DFT results

## beta-tin(II) selenide
rev-vdW-DF2 results
density ρ: 6.117 g cm⁻³
average nearest-neighbour interatomic distance: 2.742 angstrom
unit cell dimension a: 4.261 angstrom
b: 11.78 angstrom
unit cell dimension c: 4.278 angstrom
average distance from the Sn site to its 5 nearest neighbors: 2.968 angstrom
measured: SnSe (Pnma): density 6.18 g/cm³ (theoretical (fully dense) density)

## SiZrCN (space group P4/mmm)
PBE results
Debye characteristic temperature from elastic data: 776.0 K